tetragonal Ba31O30(OH)Br in I4mm / PBE0 / formation energy: -2.5 eV per atom
hexagonal Sc2Be3C3 in P6_3/mcm / DFT-r2SCAN / volume: 10 Å³ per atom
monoclinic NiAlO(AsO4) in C2/c / r2SCAN+U (remark: the magnetic order is undecided) / largest atomic moment: 1.69 μB / magnetisation: 0.00 T / lead of parallel spins over the best other order: 0.0 meV per magnetic atom
orthorhombic GdBiO3 in Ama2 / DFT-r2SCAN / density: 7.56 g/cm³ / energy above competing phases: 53 meV/atom / cohesive energy: 5.45 eV/atom
tetragonal AgHg2InS4 in I-42m / r2SCAN+rVV10 / volume: 25 Å³ per atom
triclinic U2B2O8(SeO3) in P-1, (100) face / band alignment in G0W0 (on r2SCAN's bands) / ionisation energy by G0W0: 8.56 eV / electron affinity by G0W0 at the most stable face: 3.36 eV
Cs16Li16Co7O29(BO3) in P1 / r2SCAN+U (remark: the magnetic order is undecided) / largest atomic moment: 2.95 μB / magnetisation: 0.06 T / lead of parallel spins over the best other order: -5.3 meV per magnetic atom
orthorhombic CsTa9W4GaBi4 in Pmmm / DFT-r2SCAN / density: 13.01 g/cm³ / energy above competing phases: 107 meV/atom / cohesive energy: 6.16 eV/atom / states at Fermi level: 0.28 per eV per atom
rhombohedral BSe in R-3m / HSE06+D3 / calculated least direct gap: 3.89 eV / density: 4.84 g/cm³
trigonal BeHfN2 in P3m1 / DFT-r2SCAN / density: 8.60 g/cm³ / energy above competing phases: 148 meV/atom / cohesive energy: 6.41 eV/atom
tetragonal BaSn2Bi in P4/mmm / r2SCAN+rVV10 / volume: 31 Å³ per atom
monoclinic Mg6ZnAlSbTe7 in Pm / r2SCAN+rVV10 / shear modulus: 16 GPa / Young's modulus: 42 GPa